{"formula": "monoclinic La6Co2N", "sg": "C2/m", "xc": "r2SCAN+rVV10", "net magnetization [μB/atom]": 0.04}
{"formula": "Np(HPO3)2", "sg": "C2/m", "xc": "r2SCAN+rVV10", "net magnetization [μB/atom]": 0.00}
{"formula": "monoclinic FeIrTe4", "sg": "P2_1/c", "xc": "r2SCAN meta-GGA", "net magnetization [μB/atom]": 0.48}
{"formula": "FeNi14Ru", "sg": "Amm2", "xc": "r2SCAN meta-GGA", "net magnetization [μB/atom]": 0.90}
{"formula": "V3Ru2", "sg": "P4/mmm", "xc": "r2SCAN meta-GGA", "net magnetization [μB/atom]": 0.00}
{"formula": "Ce2Te4O11", "sg": "C2/c", "xc": "r2SCAN+U", "net magnetization [μB/atom]": 0.12}
{"formula": "monoclinic Ba6Sb2AsTe", "sg": "P2_1/c", "xc": "r2SCAN+rVV10", "net magnetization [μB/atom]": 0.10}
{"formula": "monoclinic Tl2GaCrO6", "sg": "C2/m", "xc": "r2SCAN meta-GGA", "net magnetization [μB/atom]": 0.00}
{"formula": "monoclinic NpH2Cl8", "sg": "C2/m", "xc": "r2SCAN+rVV10", "net magnetization [μB/atom]": 0.09}
{"formula": "orthorhombic La4FeSn8", "sg": "Pmm2", "xc": "r2SCAN meta-GGA", "net magnetization [μB/atom]": 0.00}
{"formula": "Zr3Co8Pt", "sg": "R3m", "xc": "r2SCAN meta-GGA", "net magnetization [μB/atom]": 0.87}
{"formula": "Ni2VGa", "sg": "I4/mmm", "xc": "r2SCAN meta-GGA", "net magnetization [μB/atom]": 0.00}
{"formula": "tetragonal BiCoPa2O8", "sg": "I-4", "xc": "r2SCAN+U", "net magnetization [μB/atom]": 0.00}
{"formula": "orthorhombic BaLaSi2", "sg": "Amm2", "xc": "r2SCAN meta-GGA", "net magnetization [μB/atom]": 0.00}
{"formula": "triclinic LiSrLa7Co2O16", "sg": "P1", "xc": "r2SCAN+U", "net magnetization [μB/atom]": 0.00}
{"formula": "Sc6O2N", "sg": "R-3", "xc": "r2SCAN meta-GGA", "net magnetization [μB/atom]": 0.00}